Calculated properties

## CrIr2Pd (R-3m)
r2SCAN results
elastic constant (C11): 494 GPa
elastic constant (C12): 161 GPa
elastic constant (C13): 127 GPa
elastic constant (C33): 466 GPa
elastic constant (C44): 91.5 GPa
elastic constant (C14): 22.8 GPa